Calculated properties

When orthorhombic Lu₂ZrTiO₇ [Imma, orthorhombic] is calculated with r²SCAN (remark: doubtful: the cell and its end members may not have kept one structure), the energy of mixing from Lu2Ti2O7 and Lu2Zr2O7 in the Fd-3m structure is 2.161 meV/atom.